Simulation summary

At the GGA-PBE level, the (11$\bar{2}$0) rhombohedral Ga$_2$In$_3$PAs$_4$ surface in R3m (8.4 Å thick film) shows a ⟨d$_{NN}$⟩ of 2.522 Å, a film thickness (nucleus to nucleus) of 7.161 Å and a minimum nearest-neighbour distance of 2.466 Å.

According to GGA-PBEsol, V$_{\mathrm{Ir}}$[0] in hexagonal close-packed iridium (36-atom simulation cell) has an average DOS within approximately ±0.4 eV of the Fermi level of 1.155 states/eV per atom.

At the PET-OMat-S (machine-learned potential) level, cubic ordered SnTe$_{0.25}$S$_{0.75}$ in Pm$\bar{3}$m shows a bulk modulus B of 53 GPa.

At the r²SCAN level, tetragonal Ta$_2$SrBaO$_6$ in P4/mmm shows an average DOS within approximately ±0.4 eV of the Fermi level of 0.238 states/eV per atom.

According to r²SCAN, the (001) orthorhombic titanium dioxide surface in Pnma (9.0 Å thick film) has a γ$_{surf}$ of 0.9 J/m2. Experimentally, TiO2 (rutile, P42/mnm) has a mean surface energy of 2.2 J/m² (surface enthalpy).

At the LDA level, trigonal BiRu$_3$Hf$_3$As$_2$ in P3 shows a calculated E$_g$ of 0.0 eV.

According to HSE06@PBE, the (110) cubic OsCaSrH$_6$ surface in F$\bar{4}$3m (10.4 Å thick film) has a calculated E$_g$ of 3.1 eV.

According to r²SCAN, trigonal Cu$_2$Ag in P$\bar{3}$m1 has a unit cell dimension a of 2.708 Å, a c lattice constant of 6.432 Å, a D$_{calc}$ of 9.550 g/cm3, a ⟨d$_{NN}$⟩ of 2.570 Å and a minimum nearest-neighbour distance of 2.500 Å.

According to LDA, monoclinic Ni$_3$CuI$_8$ in C2/m (remark: doubtful: it includes the strain energy of another functional's geometry) has a formation energy per atom of -0.4 eV atom⁻¹.

At the HSE06@PBE level, orthorhombic ordered Ge$_{0.5}$Si$_{0.5}$O$_2$ in Pmn2$_1$ shows a calculated E$_g$ of 4.9 eV.

At the GGA-PBEsol level, Ga$_{\mathrm{Sn}}$ in rhombohedral SnSi$_3$C$_2$Ge$_2$ in R3m (1 of 4 replaced) shows an average DOS within approximately ±0.4 eV of the Fermi level of 0.137 states/eV per atom.

At the GGA-PBEsol level, the (11$\bar{2}$0) rhombohedral AlInPSb surface in R3m (10.7 Å thick film) shows an IP of 5.0 eV.